HSE06 gives ordered Sn0.4Si0.1Ge0.5 (space group No. 8) an alloy formation enthalpy from the C2/m parent compounds Sn2Si3 and Sn2Ge3 of 5.519 meV/atom.